* SnSb₃Se₆ [P2₁/m]: HSE06 bandgap calculated with spin–orbit coupling (SOC) 0.00 eV
* SbAs2Se6 [C2/c]: r2SCAN+rVV10 bandgap calculated with spin–orbit coupling (SOC) 0.00 eV
* LaGaI [P3̄m1]: HSE06 bandgap calculated with spin–orbit coupling (SOC) 0.00 eV
* BaBi2Ta2O9 [Cmc21]: HSE06 bandgap calculated with spin–orbit coupling (SOC) 3.74 eV
* CaPt2Al9 [I41/amd]: r²SCAN bandgap calculated with spin–orbit coupling (SOC) 0.00 eV
* SnBiSb₂ [P4/mmm]: r2SCAN+rVV10 bandgap calculated with spin–orbit coupling (SOC) 0.00 eV
* gallium bismuthide [Cmcm]: HSE06 bandgap calculated with spin–orbit coupling (SOC) 0.00 eV
* TaPd8Al2 [Immm]: r²SCAN bandgap calculated with spin–orbit coupling (SOC) 0.00 eV
* MgFeSn₂ [Cmcm]: r²SCAN bandgap calculated with spin–orbit coupling (SOC) 0.00 eV
* Zr₅Sn₂Ge₂ [Cmce]: r²SCAN bandgap calculated with spin–orbit coupling (SOC) 0.00 eV
* Zr₂PtAl₃ [P6₃/mmc]: r²SCAN bandgap calculated with spin–orbit coupling (SOC) 0.00 eV
* Na2PtPaO6 [R-3]: r²SCAN bandgap calculated with spin–orbit coupling (SOC) 0.00 eV
* RbNaPdSb₂ [Cmcm]: r2SCAN+rVV10 bandgap calculated with spin–orbit coupling (SOC) 0.00 eV
* SrPd₄SbAs₂ [P4/mmm]: r²SCAN bandgap calculated with spin–orbit coupling (SOC) 0.00 eV
* HfAsSe [Immm]: r²SCAN bandgap calculated with spin–orbit coupling (SOC) 0.00 eV
* NiPd₂Te₆ [C2/m]: HSE06 bandgap calculated with spin–orbit coupling (SOC) 0.00 eV
* Mg₃HfPd₁₂ [P4/mmm]: r²SCAN bandgap calculated with spin–orbit coupling (SOC) 0.00 eV
* YScCu₂Sn₂ [P3m1]: HSE06 bandgap calculated with spin–orbit coupling (SOC) 0.00 eV
* HfPtZn2 [F-43m]: r²SCAN bandgap calculated with spin–orbit coupling (SOC) 0.00 eV
* K3LiIr2O9 [P63/mmc]: r²SCAN bandgap calculated with spin–orbit coupling (SOC) 0.00 eV
* CeMgTl [P6̄2m]: r²SCAN bandgap calculated with spin–orbit coupling (SOC) 0.00 eV
* BaAg4Sn [F-43m]: r²SCAN bandgap calculated with spin–orbit coupling (SOC) 0.00 eV
* Rh3Zn3Sb [R-3m]: HSE06 bandgap calculated with spin–orbit coupling (SOC) 0.00 eV
* TiTaP [Pnma]: r²SCAN bandgap calculated with spin–orbit coupling (SOC) 0.00 eV